Calculated properties

The (100) face of Zn₆TeS₂Se₃ in C2, no. 5 (11.9-Å-thick slab) was studied in GGA-PBEsol, where its average nearest-neighbor distance ⟨dNN⟩ equals 2.353 angstrom, its geometric slab thickness excluding atomic radii equals 10.39 angstrom and its min. internuclear distance equals 2.266 angstrom. Within GGA-PBE, the (112̄0) face of AlB₃N₄ in P3m1, no. 156 (5.4-Å-thick slab) is found to have an average nearest-neighbor distance ⟨dNN⟩ of 1.474 angstrom, a geometric slab thickness excluding atomic radii of 4.909 angstrom and a min. internuclear distance of 1.405 angstrom. Within GGA-PBE, the (010) face of Ta₂NbCN₂ in Amm2, no. 38 (4.6-Å-thick slab) is found to have an average nearest-neighbor distance ⟨dNN⟩ of 2.007 angstrom, a geometric slab thickness excluding atomic radii of 3.727 angstrom and a min. internuclear distance of 1.967 angstrom. The (010) surface of Nb2AsP in Imm2 (15.3 Å film) was studied in r²SCAN, where its average nearest-neighbor distance ⟨dNN⟩ equals 2.537 angstrom, its geometric slab thickness excluding atomic radii equals 13.87 angstrom and its min. internuclear distance equals 2.466 angstrom. The (100) surface of FeB2 in Pnma (9.6 Å film) was studied in r²SCAN, where its average nearest-neighbor distance ⟨dNN⟩ equals 1.798 angstrom, its geometric slab thickness excluding atomic radii equals 8.360 angstrom and its min. internuclear distance equals 1.651 angstrom. The (100) surface of Pb7S6Se in C2/m (8.6 Å film) was studied in r²SCAN, where its average nearest-neighbor distance ⟨dNN⟩ equals 2.726 angstrom, its geometric slab thickness excluding atomic radii equals 6.889 angstrom and its min. internuclear distance equals 2.644 angstrom. Within GGA-PBE, the (010) surface of CdHg4Se4Te in Imm2 (6.7 Å film) is found to have an average nearest-neighbor distance ⟨dNN⟩ of 2.673 angstrom, a geometric slab thickness excluding atomic radii of 5.031 angstrom and a min. internuclear distance of 2.632 angstrom. The (010) face of HfZrTiN₃ in Imm2, no. 44 (6.7-Å-thick slab) was studied in GGA-PBE, where its average nearest-neighbor distance ⟨dNN⟩ equals 2.163 angstrom, its geometric slab thickness excluding atomic radii equals 4.657 angstrom and its min. internuclear distance equals 2.041 angstrom.